Calculated properties

Compound  Symmetry  System  Theory  Remark  Result
K2 Li2 Se1 Te1  P4mm, no. 99  Te-site Sb (Sb_Te), sublattice concentration 1/4  r2SCAN+D3(BJ)  -  net μ_spin per cell 1 μ_B; largest atomic spin magnetic moment 0.384 μ_B
Co3 Cu6 Ti2 Zr1  Fmmm, no. 69  -  PBEsol  -  B_0 180 GPa
Cl1 I1 Nb1 Se2  P-1, no. 2  Cl-site S (S_Cl), sublattice concentration 1/6  rVV10  -  calculated largest spacing between adjacent energy levels near the Fermi level 0.266 eV; calculated energy gap between occupied and unoccupied states 0.266 eV
Ge2 La6 Se3 Si1  C2/m, no. 12  neutral vacant La site (Va_La) (next to 1 Ge, 3 Se and 2 Si), vs. pure elements, 36 atoms/cell  PBEsol  -  formation enthalpy 5.17 eV
Mg2 Mn1 Se3  Cm, no. 8  neutral vacant Mg site (Va_Mg), vs. pure elements, 30 atoms/cell  BLYP  not the ground state; doubtful: it includes the strain energy of another functional's geometry  formation enthalpy 3.88 eV
Cu2 S2 Sn1 Te1  Cc, no. 9  -  r2SCAN  -  alloy formation enthalpy from the Cc parent compounds Cu2SnS3 and Cu2SnTe3 20.34 meV per atom
Au2 Cu1 Sr1  R-3m, no. 166  -  PBEsol+D3(BJ)  doubtful: it includes the strain energy of another functional's geometry  formation energy per atom -0.34 eV atom⁻¹
Al3 Ga4 N7  Cm, no. 8  Al-site Mn (Mn_Al) (site 2 of 3), Mn doping level: 16.7%  r2SCAN+rVV10  -  net μ_spin per cell 4 μ_B; largest atomic spin magnetic moment 3.314 μ_B
InTe-II  -  -  PBEsol+SOC  -  electronic density of states near the Fermi level (within about 0.4 eV) 0.455 states/eV per atom
Al1 Cu1 Rh2  P4/mmm, no. 123  Al-site Ga (Ga_Al), sublattice concentration 1/8  HSE06  doubtful: it includes the strain energy of another functional's geometry  energy of substitution 0.69 eV
Rh3 Zn2 Zr1  P-3m1, no. 164  Zr-site Hf (Hf_Zr), sublattice concentration 1/6  HSE06  -  electronic density of states near the Fermi level (within about 0.4 eV) 0.281 states/eV per atom
BaYMnS4  P21/m  neutral Mn-on-Y antisite, 28-atom cell, from the pure elements  PBEsol  -  formation enthalpy 5.16 eV
Ga5AlN2P4  Cm  neutral P-on-Ga antisite (site 5 of 5), 36-atom cell, from the pure elements  r2SCAN+SOC  doubtful: it includes the strain energy of another functional's geometry  formation enthalpy 2.42 eV
Sc3Co2Zn  P4/mmm  (101) surface, 5.9 Å film  PBEsol  -  electronic density of states near the Fermi level (within about 0.2 eV) 0.790 states/eV per atom; spin polarization near E_F 1.18 %; largest atomic spin magnetic moment 0.584 μ_B
Mn2 Pb1 Sc2 Si1  Imma, no. 74  -  r2SCAN+rVV10  -  formation energy per atom -0.45 eV atom⁻¹
As1 Ga5 P4  I-4m2, no. 119  -  r2SCAN  -  hole effective mass (harmonic mean over directions) 0.209 m0
MgVO3  Cmcm  Sb substituting for V, 1 in 6  r2SCAN+D3(BJ)-ATM  -  net μ_spin per cell 4 μ_B; largest atomic spin magnetic moment 0.798 μ_B
Ga1 In3 P1 Sb3  R3m, no. 160  -  MACE-MPA-0 (machine-learned potential)  -  formation energy per atom -0.13 eV atom⁻¹
(110) Cu1 Mg4 O5 surface  I4/mmm, no. 139  film thickness 6.3 Å  r2SCAN  -  magnetic moment per atom 0.10 Bohr magnetons per atom
Ga3AlN4  R3m  neutral Ga vacancy (site 2 of 3), 32-atom cell  PBEsol+SOC  -  net μ_spin per cell 1 μ_B; largest atomic spin magnetic moment 0.478 μ_B; highest atom-resolved orbital moment m_L in absolute value 0.000 μ_B
BeHfSi  P63/mmc  (11-20) surface, 5.5 Å film  PET-MAD-S 1.6 (machine-learned potential)  -  surface formation energy 2.33 J m-2
Cd3 Pb1 Se2 Te2  Cm, no. 8  -  HSE06  -  calculated largest spacing between adjacent energy levels near the Fermi level 1.535 eV; calculated energy gap between occupied and unoccupied states 1.535 eV
Al2 S1 Se2  Imm2, no. 44  -  rMS-RPBEl  -  hole effective mass (harmonic mean over directions) 1.301 m0
As2 Ba1 Cu6  P4/mmm, no. 123  As-site Ge (Ge_As), Ge doping level: 25%  optB88-vdW  -  electronic density of states near the Fermi level (within about 0.4 eV) 0.330 states/eV per atom